orthorhombic AlAgCs₂Sb₂ (Ibam, #72) | r²SCAN+rVV10 | m_e*[001] 0.14 mₑ | electron effective mass along the a axis 0.22 mₑ | electron effective mass along [010] 6.8 mₑ
monoclinic YTl₄Cl₇ (C2/m, #12) | r²SCAN+rVV10 | convex hull distance ΔE_hull 62 meV per atom | atomization energy per atom 3.60 eV atom⁻¹ | crystallographic density D_x 5.28 g/cc | ΔH_f (incl. SOC) -1.627 eV atom⁻¹
orthorhombic Dy₂RbCl₇ (Pnma, #62) | r²SCAN+rVV10 (remark: 4f levels left out) | convex hull distance ΔE_hull 0.0 meV per atom | crystallographic density D_x 4.01 g/cc
Y8GeSb5 (I-4) | r²SCAN+rVV10 | Sb 5s orbital occupancy per atom 1.5 | occupied Sb 5s band center relative to the Fermi level -9.92 eV | Sb 5p orbital occupancy per atom 3.8 | occupied Sb 5p band center relative to the Fermi level -3.13 eV
monoclinic NbS₃ (P2₁/m, #11) | r²SCAN+rVV10 | electric field gradient V_zz at Nb 4.53 ×10²¹ V/m² | asymmetry parameter of the electric field gradient at Nb 0.15 | Nb quadrupolar coupling constant C_Q (absolute value) 35.1 MHz | highest-frequency Nb NQR line 5.84 MHz
rhombohedral Ni₇Sr₉O₂₁ (R3̄c, #167) | r²SCAN+U | ΔE_f -2.1 eV atom⁻¹
tetragonal Pd₂Ge (I4/mmm, #139) | DFT-r2SCAN (remark: metallic, and in good metals electrons carry most of the heat) | electronic thermal conductivity from the Wiedemann–Franz law at 300 K 100 W/mK | B/G 3.88 | speed of sound (longitudinal) 4.63 km s⁻¹ | transverse acoustic velocity 2.03 km s⁻¹ | average elastic wave velocity v_m 2.29 km s⁻¹ | Debye characteristic temperature 268 K | amorphous limit of the lattice thermal conductivity 0.75 W/mK
Y8SiSe4S3 (R-3m) | DFT-HSE06 | calculated energy band gap 0.0 eV
rhombohedral ZnRh₄Zr₃ (R3̄m, #166) | DFT-r2SCAN | interband ε_2 at 0.5 eV 51 | interband ε_2 at 0.75 eV 27 | interband ε_2 at 1 eV 18 | interband ε_2 at 1.25 eV 17 | interband ε_2 at 1.5 eV 15 | interband ε_2 at 2 eV 13
cubic V₄GaS₈ | r²SCAN+SOC | magnetic polarization J (spin only) 0.26 T; vs observed: saturation moment per atom = 0.062 μB
La2AuGa (P4/mmm) | DFT-r2SCAN | La 5d orbital occupancy per atom 2.2 | occupied La 5d band center relative to the Fermi level -2.21 eV | La 4f orbital occupancy per atom 0.2 | occupied La 4f band center relative to the Fermi level -1.55 eV | Au 5d orbital occupancy per atom 9.6 | occupied Au 5d band center relative to the Fermi level -4.84 eV
tetragonal Au₄ScCa₃ (P4/mmm, #123) | DFT-r2SCAN | C11 93.6 GPa | C12 56.2 GPa | C13 49.3 GPa | C33 98.7 GPa | C44 24.4 GPa | C66 32.9 GPa